CsKH6SnO6 (space group R3), +3% (0001) biaxial strain | MACE-MPA-0 (machine-learned potential) | strain energy 0.847 meV per atom | average in-plane stress (tensile positive) 0.390 GPa
Cu2InGaO4 (space group Pmma), +3% [001] uniaxial strain | SevenNet-0+D3(BJ) (machine-learned potential) | strain energy 4.918 meV per atom | uniaxial tensile stress (negative in compression) 4.211 GPa
TiTa3Co8 (space group P3m1), -0.75% [0001] uniaxial strain | MACE-MPA-0 (machine-learned potential) | strain energy 0.449 meV per atom | uniaxial tensile stress (negative in compression) -1.507 GPa
double perovskite Cs2AgInF6, +3% [001] uniaxial strain | PBEsol | strain energy 1.898 meV per atom | uniaxial tensile stress (negative in compression) 0.985 GPa
CsRbSnI6 (space group F-43m), +1.5% [111] uniaxial strain | PBEsol | strain energy 0.510 meV per atom | uniaxial tensile stress (negative in compression) 0.267 GPa
wurtzite indium arsenide, +1% [1-100] uniaxial strain | PBE | strain energy 0.550 meV per atom | uniaxial tensile stress (negative in compression) 0.638 GPa
Sr2ZrRuO6 (space group C2/m), uniaxial ε_[001] = -2.4%, ε_⊥ = 0 | PBE (remark: doubtful) | strain energy 7.453 meV per atom
TiNbSi4 (space group Amm2), -4.5% biaxial strain in the (001) plane | MACE-MPA-0 (machine-learned potential) | strain energy 72.14 meV per atom | average in-plane stress (tensile positive) -18.38 GPa
δ-molybdenum mononitride (space group P63mc), -1.5% [0001] uniaxial strain | PBEsol | strain energy 4.638 meV per atom | uniaxial tensile stress (negative in compression) -9.574 GPa
ordered Sn0.125Si0.875 (space group P-43m), +0.5% (001) biaxial strain | LDA | strain energy 0.507 meV per atom | average in-plane stress (tensile positive) 0.743 GPa
MnNi2Al (space group Fm-3m), -3% [001] uniaxial strain | SevenNet-0 (machine-learned potential) | strain energy 0.985 meV per atom | uniaxial tensile stress (negative in compression) -1.025 GPa
Ga8N5P3 (space group P3m1), +3% (0001) biaxial strain | PBE | strain energy 17.14 meV per atom | average in-plane stress (tensile positive) 5.979 GPa